First-principles data

formula	symmetry	theory	remark	ΔE relative to the P-6 configuration [meV/atom]
Cu1 Sc6 Se1 Te1	P-62m	rMS-RPBEl	doubtful: it includes the strain energy of another functional's geometry	2.510